Computed values

compound	space group	system	theory	result
Cu3O2	Cmmm, No. 65	temperature: 300	r2SCAN+U	four-phonon contribution to the total scattering rate of heat-carrying phonons at 300 K (BTE, r2SCAN+U) 17.5 %; phonon mean free path at 50% cumulative lattice thermal conductivity at 300 K (BTE, r2SCAN+U) 19.3 nm; enhancement of lattice thermal conductivity by isotopic purification at 300 K (r2SCAN+U) 1.6 %
Mg2Ni3O8	C2/m, No. 12	-	r2SCAN+U	four-phonon contribution to the total scattering rate of heat-carrying phonons at 300 K (BTE, r2SCAN+U) 4.2 %
CrB4O6N	F-43m	temperature: 300, grain: 20	r2SCAN+U	four-phonon contribution to the total scattering rate of heat-carrying phonons at 300 K (BTE, r2SCAN+U) 3.1 %; phonon mean free path at 50% cumulative lattice thermal conductivity at 300 K (BTE, r2SCAN+U) 265.0 nm
TaV3O6	R3, No. 146	temperature: 300, grain: 50	r2SCAN+U	four-phonon contribution to the total scattering rate of heat-carrying phonons at 300 K (BTE, r2SCAN+U) 2.3 %; phonon mean free path at 50% cumulative lattice thermal conductivity at 300 K (BTE, r2SCAN+U) 120.9 nm; proportion of r2SCAN+U κ_lat remaining with grain-boundary scattering in 50 nm grains at 300 K 36 %
Mg4NiO5	P6_3/mmc, No. 194	temperature: 300	r2SCAN+U	four-phonon contribution to the total scattering rate of heat-carrying phonons at 300 K (BTE, r2SCAN+U) 8.4 %; phonon mean free path at 50% cumulative lattice thermal conductivity at 300 K (BTE, r2SCAN+U) 20.0 nm
tetragonal perovskite PbVO3	-	temperature: 300	r2SCAN+U	four-phonon contribution to the total scattering rate of heat-carrying phonons at 300 K (BTE, r2SCAN+U) 8.7 %; phonon mean free path at 50% cumulative lattice thermal conductivity at 300 K (BTE, r2SCAN+U) 87.6 nm
MoBO3	R-3c, No. 167	temperature: 300, grain: 20	r2SCAN+U	four-phonon contribution to the total scattering rate of heat-carrying phonons at 300 K (BTE, r2SCAN+U) 3.1 %; phonon mean free path at 50% cumulative lattice thermal conductivity at 300 K (BTE, r2SCAN+U) 94.8 nm
inverse spinel NiAl2O4	Imma, No. 74	temperature: 300	r2SCAN+U+rVV10	four-phonon contribution to the total scattering rate of heat-carrying phonons at 300 K (BTE, r2SCAN+U) 2.4 %; phonon mean free path at 50% cumulative lattice thermal conductivity at 300 K (BTE, r2SCAN+U) 139.8 nm
WBO4	I4_1/amd, No. 141	temperature: 300	r2SCAN+U	four-phonon contribution to the total scattering rate of heat-carrying phonons at 300 K (BTE, r2SCAN+U) 2.8 %; phonon mean free path at 50% cumulative lattice thermal conductivity at 300 K (BTE, r2SCAN+U) 146.5 nm; enhancement of lattice thermal conductivity by isotopic purification at 300 K (r2SCAN+U) 1.5 %
Ag3Cu8AuO6	P-1, No. 2	-	r2SCAN+U	four-phonon contribution to the total scattering rate of heat-carrying phonons at 300 K (BTE, r2SCAN+U) 20.9 %
NiCr2O7	Cmcm, No. 63	temperature: 300	r2SCAN+U	four-phonon contribution to the total scattering rate of heat-carrying phonons at 300 K (BTE, r2SCAN+U) 38.4 %; phonon mean free path at 50% cumulative lattice thermal conductivity at 300 K (BTE, r2SCAN+U) 2.8 nm
Mg8Ni5O14	P-1, No. 2	temperature: 300	r2SCAN+U	four-phonon contribution to the total scattering rate of heat-carrying phonons at 300 K (BTE, r2SCAN+U) 3.3 %; phonon mean free path at 50% cumulative lattice thermal conductivity at 300 K (BTE, r2SCAN+U) 62.9 nm